Calculated properties

wurtzite AlN (P63mc), Fe on Al's site, charge 0, spin 5/2, about C3v symmetry, nucleus: Al with 4 N at 1.89 to 1.90 Å, 4.97 Å from the atom with the most spin by r2SCAN on HSE06 geometries => quadrupole coupling eQVzz/h of ²⁷Al 1.85 MHz, net spin on the atom (in its Voronoi cell) 0.001 electrons
theta-Al2O3 (C2/m), magnesium–vacancy defect pair (Mg_{Al}–V_{Al}), charge -1, spin 3/2, on the Al site with 4 O at a mean 1.77 Å and the Al site with 6 O at a mean 1.93 Å, about Cs symmetry, nucleus: Al with 6 O at 1.80 to 1.99 Å, part of the defect, 6.25 Å from the atom with the most spin by r2SCAN on HSE06 geometries (remark: the ground state is unsure) => quadrupole coupling eQVzz/h of ²⁷Al -7.21 MHz, net spin on the atom (in its Voronoi cell) -0.003 electrons